Ti8Sn in I4/mmm, Sn_Ti^× defect (next to 1 Sn and 11 Ti), calculated in a cell of 27 atoms
functional: DFT-PBEsol
density of states within about 0.4 eV of the Fermi level: 1.250 states/eV per atom

B11 TiAu in P4/nmm, Pt_Ti defect, 1 of 16 replaced
functional: DFT-HSE06
density of states within about 0.4 eV of the Fermi level: 0.424 states/eV per atom

MnRuFeAl in R3m, Ru_Mn^× defect, calculated in a cell of 32 atoms
functional: DFT-HSE06
density of states within about 0.4 eV of the Fermi level: 0.399 states/eV per atom
spin polarisation near the Fermi level: -17.24 %
net spin moment of the cell: 15.03 μB
largest spin moment on one atom: 3.885 μB

BaPdSiGe2 in Fmm2
functional: BEEF-vdW
density of states within about 0.4 eV of the Fermi level: 0.380 states/eV per atom